With r2SCAN+U, we obtain for LiZn2CoMn2O8 (Cmc21) a shear modulus of 70 GPa and a Young's modulus of 186 GPa.

With r2SCAN, we obtain for La8MgCo6 (R-3) a largest atomic moment of 1.39 μB, a magnetisation of 0.03 T, a size of the spin polarisation at Fermi level of 1 % and a lead of parallel spins over the best other order of -55 meV per magnetic atom.